Simulation summary

Q: What does r²SCAN on r²SCAN+rVV10 geometries give for a C atom (in CO; bonded to O, and to Co of the surface) of reacted W(CO)6 (split into C5O5W (on Co) and CO (on Co)) on adsorbate-free Co (0001) facet (at a coverage of 1.19/nm²) (remark: other products may be lower)?
A: The Bader charge of C (ground state) is 0.88 e, the Bader charge of C (with the core hole, counting its charge) is 0.21 e, the local spin moment of C (ground state) is -0.03 μB, the local spin moment of C (with the core hole) is -0.11 μB and the adsorbate's gain of Bader electrons with the core hole (which overstates the charge transfer) is 1.11.

Q: What does r²SCAN on r²SCAN+rVV10 geometries give for a C atom (in CH3O3S; bonded to 3 H and S) of the adsorbed product of the step OH* + MeSO3H → O3SMe* + H2O on bixbyite (Ia-3) In2O3 with a hydroxylated (111) face carrying bridging OH at an areal density of 3.4 nm⁻² (at a coverage of 0.56/nm²) (remark: the product may have lower forms)?
A: The Bader charge of C (ground state) is -0.14 e, the Bader charge of C (with the core hole, counting its charge) is -1.16 e and the adsorbate's gain of Bader electrons with the core hole (which overstates the charge transfer) is 0.15.

Task: estimate the r²SCAN on r²SCAN+rVV10 geometries result for a C atom (in C6H20HfLaN3O2; bonded to 3 H, N and La) of the adsorbed product of the step La-O-H* + Hf(NMe2)4 → La-O-Hf(NMe2)3* + HNMe2 (earlier: LaCp3 binds at O-H and loses Cp as CpH, then H2O replaces the grafted group's Cp with OH, releasing CpH (twice)) on (101) surface of α-cristobalite SiO2 with a single-silanol density of 4.9 nm⁻² (at a coverage of 0.61/nm²) (remark: the product may have lower forms).
Answer: Bader charge of C (ground state) 0.31 e

Q: What does r²SCAN on r²SCAN+rVV10 geometries give for a C atom (in a molecule with no bond to the surface; bonded to 3 H and C; one of 2 alike) of intact adsorbed iPrOH on hydroxylated α-Al2O3(0001) (15.3 bridging OH/nm²) (at a coverage of 0.73/nm²)?
A: The Bader charge of C (ground state) is 0.01 e, the Bader charge of C (with the core hole, counting its charge) is -1.10 e, the adsorbate's gain of Bader electrons with the core hole (which overstates the charge transfer) is 0.06 and the range of the initial-state C 1s shifts over the like atoms (highest less lowest) is 0.06 eV.

Task: estimate the r²SCAN on r²SCAN+rVV10 geometries result for a C atom (bonded to 3 H and O; one of 4 alike) of intact adsorbed Hf(OMe)4 on Ru(0001), with a quarter layer of O in hcp hollows (2×2) (coverage 0.99 per nm²).
Answer: Bader charge of C (ground state) 0.54 e, Bader charge of C (with the core hole, counting its charge) -0.55 e, adsorbate's gain of Bader electrons with the core hole (which overstates the charge transfer) 0.36 and range of the initial-state C 1s shifts over the like atoms (highest less lowest) 0.11 eV

Task: estimate the r²SCAN on r²SCAN+rVV10 geometries result for a C atom (in a molecule with no bond to the surface; bonded to H and 3 F) of intact adsorbed CHF3 on bare a-InGaZnO4 (at a coverage of 0.86/nm²) (remark: one small patch, and a learned potential made the glass; less sure, as electrons probably drifted into a level that the hole pulls down).
Answer: Bader charge of C (with the core hole, counting its charge) 0.85 e and adsorbate's gain of Bader electrons with the core hole (which overstates the charge transfer) 0.14

Q: What does r²SCAN on r²SCAN+rVV10 geometries give for a C atom (bonded to H, 2 C and Mo, and to Mo of the surface; C-C 1.43 to 1.48 Å, C-Mo 2.24 Å, C-surface Mo 2.32 Å) of intact adsorbed Mo(C6H6)2 on bare Mo(110) (coverage 0.89 per nm²) (remark: partly dissociated, with a bond stretched by over 18%; at best metastable, as a reacted form is lower)?
A: The Bader charge of C (ground state) is -0.34 e, the Bader charge of C (with the core hole, counting its charge) is -1.28 e and the adsorbate's gain of Bader electrons with the core hole (which overstates the charge transfer) is 0.86.

Q: What does r²SCAN on r²SCAN+rVV10 geometries give for a C atom (bonded to 3 H and C) of intact adsorbed EtCOOH on bare Si(100) in the p(2×2) buckled-dimer reconstruction (at a coverage of 0.85/nm²)?
A: The Bader charge of C (ground state) is 0.10 e, the Bader charge of C (with the core hole, counting its charge) is -1.09 e and the adsorbate's gain of Bader electrons with the core hole (which overstates the charge transfer) is 0.18.

Task: estimate the r²SCAN on r²SCAN+rVV10 geometries result for a C atom (in C2H7N, which has no bond to the surface; bonded to 3 H and N; one of 2 alike) of reacted Sn(NMe2)4 (split into C6H20N3Sn (with H2 from the slab, with no bond to the surface) and C2H7N (with H from the slab, with no bond to the surface)) on TiN(111), with a full layer of O in the places of the next N, and H on one O in three (coverage 1.08 per nm²) (remark: an idealized termination; other products may be lower).
Answer: Bader charge of C (ground state) 0.36 e and range of the initial-state C 1s shifts over the like atoms (highest less lowest) 0.34 eV

Task: estimate the r²SCAN on r²SCAN+rVV10 geometries result for a C atom (in C7H9Ru; bonded to H, 2 C and Ru; one of 4 alike) of the adsorbed product of the step O-H* + Ru(EtCp)2 → O-Ru(EtCp)* + EtCpH on monoclinic HfO2(-111) hydroxylated to 2.3 bridged and 2.3 terminal OH groups/nm² (at a coverage of 0.76/nm²) (remark: the product may have lower forms).
Answer: Bader charge of C (ground state) -0.12 e, Bader charge of C (with the core hole, counting its charge) -1.20 e, adsorbate's gain of Bader electrons with the core hole (which overstates the charge transfer) 0.28 and range of the initial-state C 1s shifts over the like atoms (highest less lowest) 0.19 eV

Q: What does r2SCAN give for the H–As complex (H_i–As_Si) in 4H-SiC (4H host, defect of charge 0 at the Si site having 4 C atoms between 1.88 and 1.89 Å away)?
A: The Bader charge of C (mean over 3 atoms 1.9 Å from the defect's centre) is -2.24 e, the Bader charge of Si (mean over 3 atoms 2.3 Å from the defect's centre) is 2.74 e, the Bader charge of C (mean over 3 atoms 2.9 Å from the defect's centre, the lower in value of 2 sorts there) is -2.72 e, the Bader charge of C (one atom 2.9 Å from the defect's centre, the higher in value of 2 sorts there) is -2.31 e, the Bader charge of Si (mean over 4 atoms 3.3 Å from the defect's centre) is 2.75 e and the Bader charge of C (one atom 4.1 Å from the defect's centre) is -2.72 e.